DFT results

With LAK on r2SCAN geometries, we obtain for an In atom (bonded to 5 O; to 6 O without the defect; 2.55 Å from the defect) at interstitial H (charge -1; as a hydroxyl; nearest metals In at 2.5 Å, Zn at 2.6 Å, In at 2.8 Å, Zn at 2.8 Å and Zn at 2.8 Å) in amorphous InGaZnO4 with a low mass density of 4.75 g cm⁻³ (remark: such values missed their lab check, which had only other elements; a learned potential made the glass; metals trap two of the electrons, and in HSE06 such forms are almost never as stable as charge +1; includes a lasting rearrangement of the glass) an indium-115 quadrupolar coupling C_Q of -283 MHz.